First-principles data

Calculations on Lu on Hf's site next to interstitial Cu in monoclinic HfO2 [P21/c] (charge -2, atom: O with 1 Cu at 2.07 Å, 2 Hf at 2.08 to 2.10 Å, 1 Lu at 2.20 Å and 1 O at 2.52 Å, 2.1 Å from the defect) with r2SCAN yield a ground-state Bader charge of O of -1.29 e and a change in O Bader charge relative to the perfect crystal of 0.01 e.